First-principles data

compound & symmetry & case & method & remark & result \\
\hline
cubic nickel disilicide (NiSi$_2$) & Fm$\bar{3}$m & Zn diffusion via vacancies, substituting for Si, as a complex with a vacant Si site & RPBE on r2SCAN geometries & not checked against measurements; an upper bound; activation energies built on it missed their lab check & 3D migration barrier 1.23 eV; highest transition-state energy among the impurity hops, referenced to the ground-state impurity–vacancy complex 0.81 eV \\
hexagonal molybdenum monocarbide (MoC) & P$\bar{6}$m2 & Fe hopping between interstitial positions & PBEsol on r2SCAN geometries & not checked against measurements & E$_m$ in the (001) plane 1.43 eV; upper bound on the 3D migration barrier 3.88 eV; dissolution energy of Fe at the rate-limiting saddle point (reference: bulk iron) 6.89 eV \\
cubic boron nitride & - & diffusion of the Y$_{B}$-Vac$_{B}$ complex, path: the lowest for long-range travel, charge -3 & DFT (r2SCAN) & not checked against measurements & activation energy for migration 4.80 eV; pressure derivative of the migration barrier, dE_m/dP 1.0 Å3; dE_m/dε for in-plane biaxial strain, (001) plane (ε > 0 in tension, min. over orientations) -155 meV/%; dE_m/dε for in-plane biaxial strain, (001) plane (ε > 0 in tension, max. over orientations) 195 meV/%; lowest (signed) strain coefficient of the migration energy among orientations, under uniaxial tension along [110] -228 meV/%; largest (most positive) strain coefficient of the migration energy among orientations, under uniaxial tension along [110] 230 meV/% \\
trigonal Ni$_2$Al$_3$ & P$\bar{3}$m1 & Cd diffusion via vacancies, substituting for Al, as a complex with a vacant Al site & optB86b-vdW on r2SCAN geometries & not checked against measurements; an upper bound; activation energies built on it missed their lab check & E$_m$ in the (001) plane 0.99 eV; upper bound on the 3D migration barrier 1.47 eV; highest transition-state energy among the impurity hops, referenced to the ground-state impurity–vacancy complex 0.57 eV \\
elemental silver (Ag) & - & diffusion of the Ga$_{Ag}$-Vac$_{Ag}$ complex, path: the lowest for long-range travel & DFT (r2SCAN) & - & activation energy for migration 0.50 eV \\
diffusion of the O vacancy along the (100) twin boundary in monoclinic ZrO2 & - & charge 0 & DFT (r2SCAN) & this method missed its lab check; a carrier is delocalized, so it depends on the cell's size & energy barrier to migration along [010] 2.72 eV \\
orthorhombic nickel monosilicide (NiSi) & Pnma & Ir hopping between interstitial positions, b is the shortest and c the longest lattice vector & DFT (r2SCAN) & not checked against measurements & activation energy for migration in the [010] direction 3.25 eV; upper-bound migration barrier for diffusion in the (001) plane 3.57 eV; upper bound on the 3D migration barrier 3.67 eV; dissolution energy of Ir at the rate-limiting saddle point (reference: bulk iridium) 3.43 eV; true interstitial energy above the ground-state configuration on a host lattice site 2.17 eV; diffusion barrier between interstitial sites, excluding paths that rest on a host atom's site 1.60 eV \\
cubic zirconium monocarbide (ZrC) & Fm$\bar{3}$m & Pt hopping between interstitial positions & RPBE on r2SCAN geometries & not checked against measurements & 3D migration barrier 2.52 eV; dissolution energy of Pt at the rate-limiting saddle point (reference: bulk platinum) 8.14 eV; true interstitial energy above the ground-state configuration on a host lattice site 2.18 eV; diffusion barrier between interstitial sites, excluding paths that rest on a host atom's site 0.34 eV \\